trigonal TiMg2S4 (space group P-3m1) | HSE06 (remark: doubtful: it includes the strain energy of another functional's geometry) | formation energy -1.42 eV/atom
orthorhombic Ti5Ru6W (space group Cmmm) | MS-PBEl | formation energy -0.65 eV/atom
orthorhombic IrRuLaAsP (space group C2221) | MS0 (remark: doubtful: it includes the strain energy of another functional's geometry) | formation energy -0.88 eV/atom
Mg2Cd3SSe4 (space group Imm2) | PBEsol | formation energy -0.83 eV/atom
tetragonal Pb3NiBa (space group I4mm) | r²SCAN | formation energy -0.39 eV/atom
rhombohedral Cr2VW2N5 (space group R3m) | MS1 (remark: doubtful: it includes the strain energy of another functional's geometry) | formation energy -0.35 eV/atom
RuMo4Ni (space group P3m1) | SevenNet-0 (machine-learned potential) | formation energy 0.02 eV/atom
orthorhombic AgCaSrN (space group Cmcm) | optB88-vdW (remark: doubtful: it includes the strain energy of another functional's geometry) | formation energy -0.76 eV/atom